Simulation summary

TiS (titanium monosulfide) (P-6m2); r2SCAN; density of states within about 0.2 eV of the Fermi level: 0.163 states/eV per atom; mean Fermi velocity: 2.416 10⁵ m/s
NbTiMo<sub>4</sub> (Cmm2); optB88-vdW; density of states within about 0.2 eV of the Fermi level: 0.857 states/eV per atom
Mn2InGe (P4/mmm); rev-vdW-DF2; density of states within about 0.2 eV of the Fermi level: 0.675 states/eV per atom; mean Fermi velocity: 2.788 10⁵ m/s; spin polarisation near the Fermi level: -22.26 %; largest spin moment on one atom: 1.985 μB
AgCu<sub>2</sub>InS<sub>4</sub> (I-42m), constrained to the AgCu<sub>2</sub>GaS<sub>4</sub> lattice; r2SCAN; density of states within about 0.2 eV of the Fermi level: 0.611 states/eV per atom
Ti2ZnN (P63/mmc), +2.4% uniaxial strain along [1-100]; LDA; density of states within about 0.2 eV of the Fermi level: 0.536 states/eV per atom
BaCd<sub>2</sub>Sb (P4mm), constrained to the BaIn<sub>2</sub>Sb lattice; SCAN+rVV10; density of states within about 0.2 eV of the Fermi level: 0.475 states/eV per atom; mean Fermi velocity: 4.538 10⁵ m/s
MnPd<sub>2</sub>Pb (Fm-3m); TM; density of states within about 0.2 eV of the Fermi level: 0.451 states/eV per atom; mean Fermi velocity: 6.777 10⁵ m/s; spin polarisation near the Fermi level: -7.96 %; largest spin moment on one atom: 3.991 μB
ScPd<sub>2</sub>Mg<sub>2</sub> (P-3m1); r2SCAN; density of states within about 0.2 eV of the Fermi level: 0.536 states/eV per atom; Drude plasma energy (mean over directions): 5.095 eV; Drude plasma energy (in the basal plane): 5.030 eV; Drude plasma energy (along c): 5.223 eV; resistivity times mean free path, ρλ (mean over directions): 12.40 10⁻¹⁶ Ω m²; resistivity times mean free path, ρλ (in the basal plane): 13.00 10⁻¹⁶ Ω m²
CuPd<sub>2</sub>Sn (Fm-3m), constrained to the HfPd<sub>2</sub>Sn lattice; HSE06; density of states within about 0.2 eV of the Fermi level: 0.342 states/eV per atom; mean Fermi velocity: 10.58 10⁵ m/s
ZrPt<sub>2</sub>S<sub>2</sub>Te<sub>4</sub> (P3m1); HISS; density of states within about 0.2 eV of the Fermi level: 0.174 states/eV per atom
Co2Al2Si (P-3m1); WC; density of states within about 0.2 eV of the Fermi level: 0.619 states/eV per atom
TiNbAl<sub>4</sub> (F-43m); WC; density of states within about 0.2 eV of the Fermi level: 0.481 states/eV per atom
Ta3Nb2 (R-3m); OFR2; density of states within about 0.2 eV of the Fermi level: 1.311 states/eV per atom
ScAuGaAl<sub>4</sub> (P4/mmm); OFR2; density of states within about 0.2 eV of the Fermi level: 0.362 states/eV per atom
ScNi<sub>5</sub> (F-43m), +1.6% (111) biaxial strain, out-of-plane dimension fixed; rSCAN; density of states within about 0.2 eV of the Fermi level: 1.389 states/eV per atom
CuAuSn (F-43m); r2SCAN; density of states within about 0.2 eV of the Fermi level: 0.360 states/eV per atom; mean Fermi velocity: 11.52 10⁵ m/s; Drude plasma energy (mean over directions): 7.913 eV; resistivity times mean free path, ρλ (mean over directions): 9.133 10⁻¹⁶ Ω m²